DFT results

Crystal & Case & Method & Remark & Result \\
\hline
loss of one H atom from adsorbed NHNH to the Hf/N-terminated HfN(100) surface, leaving NHN* and H* & - & harmonic transition-state theory on RPBE//rev-vdW-DF2 & the program warned about an electronic state & log10 of the forward rate constant in s⁻¹ (200 °C) 0.4; log10 of the forward rate constant in s⁻¹ (300 °C) 2.6; log10 of the forward rate constant in s⁻¹ (400 °C) 4.1; log10 of the backward rate constant in s⁻¹ (300 °C, per site at unit coverages) 3.7; log10 of the reaction probability per collision from the gas (300 °C) 0.0 \\
gaseous RuCpH(CO)⁻ & anion of: carbonyl(cyclopentadienyl)hydridoruthenium & ωB97M-V//ωB97X-D3(BJ) & - & ground-state spin multiplicity 2 \\